Computed values

TS1 for Hf–O cleavage by HF in the HfO2 cluster model HfF3-OHf(OH)3 in aqueous solution, 3 further explicit waters, etchant at 1 mol/L, a path on which the metal first binds the new group; at this point: Hf-F forms and H transfer / ωB97M-V/SMD//B3LYP-D4 / Hf-O Wiberg bond order (bond to the leaving group) 0.48 / intrinsic atomic orbital charge on the central Hf 1.95 e / intrinsic atomic orbital charge on the leaving O -0.81 e / Hf-F Wiberg bond order (forming bond) 0.04